DFT results

At the PBEsol level, Bi<sub>2</sub>O<sub>2</sub>Se (space group I4/mmm) (-1.6% biaxial strain parallel to (001)) shows a theoretical smallest direct gap of 1.634 eV. At the RPBE level, CuCl (space group Fm-3m) shows a theoretical smallest direct gap of 1.476 eV. In experiments on CuCl (F-43m), the band gap is 3.4 eV (direct). At the r2SCAN level, fluorite-type LuH2 (space group Fm-3m) (-3% biaxial strain in the (001) plane) shows a density of states within about 0.2 eV of the Fermi level of 0.179 states/eV per atom, a mean Fermi velocity of 7.723 10⁵ m/s, an energy relative to the unstrained cell of 11.03 meV/atom and a mean in-plane stress, positive in tension of -5.269 GPa. At the SevenNet-l3i5 (machine-learned potential) level, NaY<sub>2</sub>FeO<sub>6</sub> (space group R-3) shows an elastic constant C44 of 17.43 GPa, a Poisson's ratio (Hill average) of 0.356, a longitudinal speed of sound in a polycrystal of 4.615 km/s, a transverse speed of sound in a polycrystal of 2.180 km/s and an elastic Debye temperature of 314.8 K. According to PET-OMAD-S (machine-learned potential), Ta<sub>2</sub>NbW<sub>2</sub>C<sub>5</sub> (space group C2/m) has a lowest optical phonon at the zone centre (negative if imaginary) of 25.41 cm⁻¹. According to BLYP, La<sub>2</sub>ScAlO<sub>6</sub> (space group R-3) ((0001)-plane biaxial strain: +1.6%, cell clamped out of plane) has a hole mass (harmonic mean over directions) of 1.037 m_e. According to PBE, Mg<sub>2</sub>Cd<sub>2</sub>SeTe<sub>3</sub> (space group Amm2) has a longest distance from Cd to its first shell of neighbours of 2.858 Å. At the PBEsol level, ZrO<sub>2</sub> (space group C2/m) (remark: doubtful: it includes the strain energy of another functional's geometry) shows an energy relative to the Pnma structure of -114.2 meV/atom. According to PBEsol, a sheet of Pt3TeS2Se3 (-2% biaxial strain in its plane) has an energy relative to the unstrained cell of 9.810 meV/atom and a mean in-plane stress, positive in tension of -2.025 N/m. At the MACE-MPA-0 (machine-learned potential) level, rutile NiF2 (space group P42/mnm) (+1.6% biaxial strain in the (001) plane) (remark: without LO-TO splitting) shows a highest zone-center phonon of 458 cm⁻¹. At the PET-OMat-S (machine-learned potential) level, CuO (space group P4<sub>2</sub>/mnm) (remark: doubtful: the cell is unstable against strain in DFT) shows a bulk modulus of 131 GPa. At the GFN1-xTB (tight binding) level, GeSi5C6 (space group P3m1) (+3% uniaxial strain along [11-20]) shows a theoretical smallest direct gap of 2.967 eV. According to r2SCAN+rVV10, NbReS2Se2 (space group P3m1) has a volume of 20.0 Å³ per atom. According to rev-vdW-DF2, AlB<sub>2</sub>N<sub>3</sub> (space group Cmcm) has an electron effective mass of 0.53 electron masses. According to PBE, Zr<sub>2</sub>CrB<sub>2</sub> (space group P4/mbm) (+3% biaxial strain parallel to (001)) (remark: not the ground state) has a volume of 13.7 Å³ per atom. At the PBE+U level, Ba<sub>7</sub>FePt<sub>2</sub>O<sub>12</sub> (space group R32) shows a largest spin moment on one atom of 3.740 μB.